formula  space group  functional  result
Ga3Zn2La  P6/mmm  PBEsol  elastic stiffness coefficient c33 147.7 GPa; elastic stiffness coefficient c44 27.58 GPa; intraband plasma frequency ω_p (isotropic average) 6.197 eV; ω_p (basal plane) 6.252 eV; Drude ħω_p (c-axis component) 6.086 eV; direction-averaged ρλ 11.15 10⁻¹⁶ Ω m²
Y4Si2N  I4/mmm  PBEsol  elastic stiffness coefficient c33 162.7 GPa; elastic stiffness coefficient c44 34.77 GPa; ν_H 0.266; longitudinal acoustic velocity (polycrystalline average) 5.875 km/s; aggregate shear-wave velocity V_S 3.320 km/s; elastic-constant Debye temperature T_D 392.6 K
Zn2PBr  P-4m2  PBEsol  elastic stiffness coefficient c33 61.38 GPa; elastic stiffness coefficient c44 24.99 GPa; ν_H 0.303; longitudinal acoustic velocity (polycrystalline average) 4.306 km/s; aggregate shear-wave velocity V_S 2.290 km/s; elastic-constant Debye temperature T_D 268.9 K
AgCd2AlS4  I-42m  PBEsol  elastic stiffness coefficient c33 79.18 GPa; elastic stiffness coefficient c44 26.64 GPa; ν_H 0.368; longitudinal acoustic velocity (polycrystalline average) 4.551 km/s; aggregate shear-wave velocity V_S 2.079 km/s; elastic-constant Debye temperature T_D 246.6 K
Ta2NiAl3  R-3m  PBEsol  elastic stiffness coefficient c33 372.9 GPa; elastic stiffness coefficient c44 126.3 GPa; intraband plasma frequency ω_p (isotropic average) 3.467 eV; ω_p (basal plane) 3.290 eV; Drude ħω_p (c-axis component) 3.797 eV; direction-averaged ρλ 15.85 10⁻¹⁶ Ω m²
NbWSi4  P4/nmm  PBEsol  elastic stiffness coefficient c33 475.5 GPa; elastic stiffness coefficient c44 206.0 GPa; ν_H 0.181; longitudinal acoustic velocity (polycrystalline average) 7.454 km/s; aggregate shear-wave velocity V_S 4.654 km/s; elastic-constant Debye temperature T_D 635.1 K
AuRb3I2  I4/mmm  HISS+SOC  elastic stiffness coefficient c33 23.71 GPa; elastic stiffness coefficient c44 2.98 GPa; ν_H 0.281; longitudinal acoustic velocity (polycrystalline average) 2.045 km/s; aggregate shear-wave velocity V_S 1.129 km/s; elastic-constant Debye temperature T_D 102.3 K
Ni2Sc2Te  P-6m2  PBEsol  elastic stiffness coefficient c33 136.1 GPa; elastic stiffness coefficient c44 2.06 GPa; ν_H 0.459
YRuPO  P4/nmm  PBEsol  elastic stiffness coefficient c33 135.5 GPa; elastic stiffness coefficient c44 32.61 GPa; ν_H 0.312; longitudinal acoustic velocity (polycrystalline average) 5.474 km/s; aggregate shear-wave velocity V_S 2.863 km/s; elastic-constant Debye temperature T_D 385.2 K
Ti3Se2  I4/mmm  rVV10  elastic stiffness coefficient c33 56.48 GPa; elastic stiffness coefficient c44 17.23 GPa; ν_H 0.234
NbWTiC3  P3m1  PBEsol  elastic stiffness coefficient c33 310.8 GPa; elastic stiffness coefficient c44 58.48 GPa; ν_H 0.372; longitudinal acoustic velocity (polycrystalline average) 6.255 km/s; aggregate shear-wave velocity V_S 2.828 km/s; elastic-constant Debye temperature T_D 402.8 K
In2Co2Sr  I4/mmm  PBEsol  elastic stiffness coefficient c33 130.7 GPa; elastic stiffness coefficient c44 43.10 GPa; ν_H 0.318; longitudinal acoustic velocity (polycrystalline average) 4.250 km/s; aggregate shear-wave velocity V_S 2.197 km/s; elastic-constant Debye temperature T_D 270.5 K